Simulation summary

When Mn5FeCo6 (Cmmm) is calculated with r2SCAN meta-GGA, the ρ_calc is 8.26 g cm⁻³, the energy above the convex hull of competing phases is 60 meV per atom, the atomization energy per atom is 4.24 eV/atom and the Fermi-level density of states is 0.71 per eV per atom.
When FeGaAl (I4mm) is calculated with r2SCAN meta-GGA, the net magnetization is 0.00 Bohr magnetons per atom.